Crystal & Symmetry & System & Theory & Result & experiment \\
\hline
zirconium(IV) oxide & Pnma & at 300 K & DFT-r2SCAN & lattice thermal conductivity 15 W/(m K); isotopically pure lattice thermal conductivity 16 W/(m K); lattice thermal conductivity in 100 nm grains 9.0 W/(m K); lattice thermal diffusivity 6.0 mm²/s; isochoric heat capacity 2.59 MJ/(m³ K); heat capacity weighted anharmonic linewidth percent of frequency 1.6 & ZrO2 (phase not stated): thermal conductivity = 2 W/(m K) (typical value) \\
Ca4NiO6 & R-3c & - & r²SCAN+U & mean phonon frequency (Ca) 232 cm-1; mean phonon frequency (Ni) 352 cm-1; mean phonon frequency (O) 404 cm-1 & - \\
PrCo2B2 & I4/mmm, tetragonal & - & DFT-r2SCAN & plasma energy 4.1 eV; root mean square Fermi speed 0.47 ×10⁶ m/s; coupling weighted logarithmic mean phonon energy 26 meV; coupling weighted root mean square phonon energy 39 meV; lambda times mean square phonon energy 470 meV²; phonon energy below which half of lambda lies 23 meV & - \\
PbAl$_{2}$Si$_{2}$O$_{8}$ feldspar & - & - & DFT-r2SCAN & highest polar longitudinal frequency 1151 cm-1 & - \\
HfSnO$_{4}$ & Cmmm & at 600 K & DFT-r2SCAN & cubic forces at classical thermal displacements percent of harmonic 19; four phonon percent of heat carrying phonons scattering 7; tunnelling percent of conductivity 3 & - \\
Y$_{3}$ScS$_{6}$ & R$\bar{3}$ & at 600 K & DFT-r2SCAN & lattice thermal conductivity 2.6 W/(m K); isotopically pure lattice thermal conductivity 2.6 W/(m K); lattice thermal conductivity in 100 nm grains 1.8 W/(m K); lattice thermal diffusivity 1.6 mm²/s; isochoric heat capacity 1.65 MJ/(m³ K); heat capacity weighted anharmonic linewidth percent of frequency 3.0 & - \\
NiPd3Si4 & P21/m & - & DFT-r2SCAN & plasma energy 5.1 eV; root mean square Fermi speed 0.73 ×10⁶ m/s; coupling weighted logarithmic mean phonon energy 18 meV; coupling weighted root mean square phonon energy 23 meV; lambda times mean square phonon energy 190 meV²; phonon energy below which half of lambda lies 17 meV & - \\
Zn2AlAsO6 & C2/c & electrons & r²SCAN + SOC & Seebeck coefficient at 600 K (doping 1e+18 per cm³) -436 μV/K; Seebeck coefficient at 600 K (doping 1e+19 per cm³) -244 μV/K; Seebeck coefficient at 600 K (doping 1e+20 per cm³) -88 μV/K & - \\